DFT results

Q: What does PBEsol give for randomly placed Cl atoms on Cu sites in Cu [Fm-3m] (5.8 per 100 lattice sites)?
A: The rms displacement u_rms of atoms from their lattice sites is 0.16 Å and the max. principal strain vs. ideal crystal of equal volume, any cell, ±2 % points is 0.8 %.

Task: estimate the PBEsol result for randomly placed V atoms on Si sites in V3Si [Pm-3n] (6.2 per 100 lattice sites, or 25% of the Si sites).
Answer: rms displacement u_rms of atoms from their lattice sites 0.02 Å and max. principal strain vs. ideal crystal of equal volume, any cell, ±2 % points 0.1 %